Computed values

GGA-PBEsol gives the (10-10) surface of Sr2Zn6Ga3 (space group P-62m) (20.0 Å film) a vacuum work function of 3.26 eV. HSE06 predicts that the (010) surface of SrFe2ZrO6 (space group Pmn21) (11.0 Å film) (remark: not the ground state; doubtful: it includes the strain energy of another functional's geometry) has a surface energy σ of 1.48 J m⁻². HSE06 predicts that Y-site Ti in rhombohedral Y3ScO6 (space group R-3, rhombohedral) (1 of 12 replaced) has a calculated maximum gap around the Fermi energy of 3.030 eV, a calculated energy gap between occupied and unoccupied states of 3.030 eV, a net spin magnetization integrated over the cell of 1 μ_B and a maximum local spin moment of 0.755 μ_B. HSE06 predicts that a slab cut parallel to the (110) plane of Zr3NbPd2 (t_film ≈ 10 Å, surface ∥ parent {110}_cubic, outermost Pd → Ni) has a D(E) averaged from about 0.2 eV below to about 0.2 eV above E_F of 0.892 states/eV per atom. SevenNet-0 (machine-learned potential) gives a (010)-oriented surface of monoclinic strontium peroxide (space group C2/c, monoclinic) (5.7-Å-thick slab) a surface energy σ of 0.91 J m⁻². EV93 predicts that a (001)-oriented surface of tetragonal Au4Cu (space group I4/mmm, tetragonal) (9.7-Å-thick slab) has a D(E) averaged from about 0.2 eV below to about 0.2 eV above E_F of 0.271 states/eV per atom. LDA predicts that Fe substituting for Co in Mg4Co (space group C2/c) (1 in 6) has a D(E) averaged from about 0.4 eV below to about 0.4 eV above E_F of 0.630 states/eV per atom, a spin polarization near E_F of -33.13 %, a net spin magnetization integrated over the cell of 5.872 μ_B and a maximum local spin moment of 1.931 μ_B. r²SCAN gives neutral antisite Pt on the Zr sublattice (15-fold site) in orthorhombic Zr5Rh2Pt (space group Fmmm, orthorhombic) (32-atom supercell, elemental reference states) a formation energy of -1.04 eV. GGA-PBEsol gives Na substituting for Si (site 2 of 2) in 4H-SiC (space group P63mc) (1 in 16) a substitution energy E_sub of 6.75 eV. r²SCAN gives Hf substituting for Ti in Zr2Ti3Ir (space group R-3m) (1 in 12) a D(E) averaged from about 0.4 eV below to about 0.4 eV above E_F of 1.097 states/eV per atom. PBEsol+DMFT gives the (010) surface of IrCoNiAl3 (space group Amm2) (4.1 Å film) a largest long-lived d-shell local moment in the paramagnetic state of 0.760 μ_B, a largest unscreened (instantaneous) d-shell local moment of 1.526 μ_B and a m*/m_band of 1.783. Experimentally, undoped AgInSe2 (I-42d) has a band gap of 1.18 eV. r²SCAN gives Ag-site Re in tetragonal silver indium selenide (1 of 10 replaced) a calculated maximum gap around the Fermi energy of 0.313 eV and a calculated energy gap between occupied and unoccupied states of 0.000 eV. optB88-vdW gives hexagonal Zr3IrNi2Zn3 (space group P-62m, hexagonal) a D(E) averaged from about 0.4 eV below to about 0.4 eV above E_F of 0.754 states/eV per atom. r²SCAN gives orthorhombic Cu2Pd3O8 (space group Imm2, orthorhombic) (remark: doubtful: the cells may differ in a second way, such as a distortion that only some of them made, so their differences needn't come from the stated change) a bulk elastic modulus of 118 GPa. r²SCAN+SOC gives a (10-10)-oriented surface of hexagonal LaIr (space group P63/mmc, hexagonal) (3.8-Å-thick slab) a surface energy σ of 1.11 J m⁻². vdW-DF3-opt1 gives neutral antisite Se on the Ni sublattice in a sheet of nickel diselenide (Se-rich case, periodic cell with 36 atoms) (remark: doubtful: it includes the strain energy of another functional's geometry) a formation energy of 0.86 eV.